Calculated properties

1. amorphous Ga2O3, O atom (bonded to 3 Ga; 3.22 Å from the defect) at an O vacancy holding one H (charge -1; as H on metal; the missing O was bonded to 3 Ga; nearest metals Ga at 1.6 Å, Ga at 1.6 Å, Ga at 2.1 Å, Ga at 3.3 Å and Ga at 3.4 Å): LAK on r²SCAN geometries (remark: such values missed their lab check; a learned potential made the glass; metals trap two of the electrons, and in HSE06 such forms are almost never as stable as charge +1) ¹⁷O quadrupolar coupling constant C_Q 5.07 MHz
2. a-Ga-Zn-O (cation ratio Ga:Zn = 5:1), O atom (bonded to 3 Ga; 3.39 Å from the defect) (the higher in coupling of 2 such) at an O vacancy (charge +2; the missing O was bonded to 2 Ga and 1 Zn; nearest metals Ga at 2.0 Å, Zn at 2.4 Å, Ga at 2.9 Å, Ga at 3.0 Å and Ga at 3.1 Å): r²SCAN (remark: such values missed their lab check; a learned potential made the glass; includes a lasting rearrangement of the glass) ¹⁷O quadrupolar coupling constant C_Q 5.99 MHz, asymmetry parameter of the nuclear quadrupole interaction 0.34
3. amorphous InGaZnO_x (In/Ga/Zn molar ratio 2/3/1), O atom (bonded to 1 In and 2 Ga at 1.82 to 2.14 Å), non-defective cell, melt-quench realization 2: r²SCAN (remark: such values missed their lab check; a learned potential made the glass) ¹⁷O quadrupolar coupling constant C_Q 3.29 MHz, asymmetry parameter of the nuclear quadrupole interaction 0.46
4. amorphous InGaZnO4 quenched at 270 K/ps, O atom (bonded to 1 In and 3 Zn; 2.85 Å from the defect) at interstitial H (charge +1; as a hydroxyl; nearest metals Ga at 2.4 Å, Zn at 2.4 Å, Zn at 2.6 Å, Zn at 2.9 Å and Zn at 3.2 Å): LAK on r²SCAN geometries (remark: such values missed their lab check; a learned potential made the glass) ¹⁷O quadrupolar coupling constant C_Q 1.10 MHz